{"compound": "BaAl2O4", "space_group": "I-4", "experiment": "BaAl2O4 (P63): density 3.99 g/cm³", "method": "PBE", "calculated density [g/cm3]": 3.71, "energy relative to the most stable decomposition products [meV per atom]": 43, "cohesive energy (E_coh) [eV/atom]": 6.03}
{"compound": "Li₃Cd", "space_group": "Pm3̄m", "method": "r2SCAN", "calculated density [g/cm3]": 2.98, "energy relative to the most stable decomposition products [meV per atom]": 17, "cohesive energy (E_coh) [eV/atom]": 1.60, "electronic density of states at the Fermi level N(EF) [per eV per atom]": 0.39}
{"compound": "TbRhZn", "space_group": "Pnma", "method": "PBE", "calculated density [g/cm3]": 9.46, "energy relative to the most stable decomposition products [meV per atom]": -106, "electronic density of states at the Fermi level N(EF) [per eV per atom]": 0.47}
{"compound": "Tb₂PdCd", "space_group": "Fm3̄m", "method": "PBE", "calculated density [g/cm3]": 9.24, "electronic density of states at the Fermi level N(EF) [per eV per atom]": 0.55}
{"compound": "Rb₂ThI₄Cl₂", "space_group": "I4/mmm", "method": "r2SCAN+rVV10", "calculated density [g/cm3]": 4.40, "cohesive energy (E_coh) [eV/atom]": 3.69}
{"compound": "LiFe2Cr3O8", "space_group": "R-3m", "method": "r2SCAN", "calculated density [g/cm3]": 4.78, "energy relative to the most stable decomposition products [meV per atom]": -10, "cohesive energy (E_coh) [eV/atom]": 5.34}
{"compound": "Ti₄RuB₂", "space_group": "Cmmm", "method": "r2SCAN", "calculated density [g/cm3]": 5.91, "energy relative to the most stable decomposition products [meV per atom]": 22, "cohesive energy (E_coh) [eV/atom]": 6.07, "electronic density of states at the Fermi level N(EF) [per eV per atom]": 0.68}
{"compound": "Cr₅GaGe₂", "space_group": "I4/mcm", "system": "no spin", "method": "r2SCAN", "calculated density [g/cm3]": 7.92, "cohesive energy (E_coh) [eV/atom]": 3.32, "electronic density of states at the Fermi level N(EF) [per eV per atom]": 0.867}
{"compound": "Ba₃PtSe₅", "space_group": "P6₃/mcm", "method": "r2SCAN+rVV10", "calculated density [g/cm3]": 6.46, "energy relative to the most stable decomposition products [meV per atom]": 152, "cohesive energy (E_coh) [eV/atom]": 4.52}
{"compound": "KAg₂SbS₄", "space_group": "I4̄2m", "method": "r2SCAN", "calculated density [g/cm3]": 4.13, "energy relative to the most stable decomposition products [meV per atom]": -1, "cohesive energy (E_coh) [eV/atom]": 3.11}
{"compound": "Ir₃TeIBr₆", "space_group": "R3m", "method": "r2SCAN+rVV10", "calculated density [g/cm3]": 7.23, "energy relative to the most stable decomposition products [meV per atom]": 34, "cohesive energy (E_coh) [eV/atom]": 3.56}
{"compound": "Na₂GeWO₆", "space_group": "R3̄", "method": "r2SCAN", "calculated density [g/cm3]": 6.30, "energy relative to the most stable decomposition products [meV per atom]": 57, "cohesive energy (E_coh) [eV/atom]": 5.23}
{"compound": "Mg₂VReO₆", "space_group": "R3", "method": "r2SCAN", "calculated density [g/cm3]": 6.18, "cohesive energy (E_coh) [eV/atom]": 5.68}
{"compound": "K2SiN2", "space_group": "Ibam", "method": "r2SCAN+rVV10", "calculated density [g/cm3]": 2.77, "energy relative to the most stable decomposition products [meV per atom]": -4, "cohesive energy (E_coh) [eV/atom]": 4.01}
{"compound": "CaEuAs", "space_group": "I4/mmm", "method": "r2SCAN", "calculated density [g/cm3]": 5.22, "energy relative to the most stable decomposition products [meV per atom]": 10, "cohesive energy (E_coh) [eV/atom]": 3.54, "electronic density of states at the Fermi level N(EF) [per eV per atom]": 0.22}
{"compound": "AgFe2F7", "space_group": "Cmc21", "method": "r2SCAN+U", "calculated density [g/cm3]": 4.17}
{"compound": "Gd₂RhAl₆Si₄", "space_group": "R3̄m", "method": "r2SCAN", "calculated density [g/cm3]": 4.55, "energy relative to the most stable decomposition products [meV per atom]": 5, "cohesive energy (E_coh) [eV/atom]": 4.65, "electronic density of states at the Fermi level N(EF) [per eV per atom]": 0.26}
{"compound": "TmScPt4Sn2", "space_group": "P4/mmm", "method": "PBE", "calculated density [g/cm3]": 13.61, "electronic density of states at the Fermi level N(EF) [per eV per atom]": 0.49}
{"compound": "NaBiP₂S₆", "space_group": "R3", "method": "r2SCAN+rVV10", "calculated density [g/cm3]": 3.44, "energy relative to the most stable decomposition products [meV per atom]": 21, "cohesive energy (E_coh) [eV/atom]": 3.49}
{"compound": "TaVN₃", "space_group": "Cmcm", "method": "r2SCAN", "calculated density [g/cm3]": 9.64, "energy relative to the most stable decomposition products [meV per atom]": 139, "cohesive energy (E_coh) [eV/atom]": 6.48, "electronic density of states at the Fermi level N(EF) [per eV per atom]": 0.22}
{"compound": "B₂O₃-II", "experiment": "density 3.11 g/cm³ (B2O3-II); B2O3 (phase not stated): cohesive energy 3145.7 kJ/mol, or 6.5206 eV per atom (298 K, standard enthalpy of atomisation)", "method": "PBE", "calculated density [g/cm3]": 3.02, "energy relative to the most stable decomposition products [meV per atom]": 44, "cohesive energy (E_coh) [eV/atom]": 6.71}
{"compound": "RbKAuAs", "space_group": "Pmmn", "method": "r2SCAN+rVV10", "calculated density [g/cm3]": 5.44, "energy relative to the most stable decomposition products [meV per atom]": 6, "cohesive energy (E_coh) [eV/atom]": 2.74}
{"compound": "NaEuBO₃", "space_group": "C2/m", "method": "r2SCAN", "calculated density [g/cm3]": 5.36, "energy relative to the most stable decomposition products [meV per atom]": -14, "cohesive energy (E_coh) [eV/atom]": 5.71}
{"compound": "SrCeN2", "space_group": "R3m", "method": "r2SCAN", "calculated density [g/cm3]": 6.11, "energy relative to the most stable decomposition products [meV per atom]": 75, "cohesive energy (E_coh) [eV/atom]": 5.16, "electronic density of states at the Fermi level N(EF) [per eV per atom]": 0.29}